Ag4Mg2Ge2Te7S (P1) by LDA (remark: doubtful: it includes the strain energy of another functional's geometry) => mixing energy relative to Ag2MgGeS4 and Ag2MgGeTe4 in the Ama2 structure 9.753 meV atom⁻¹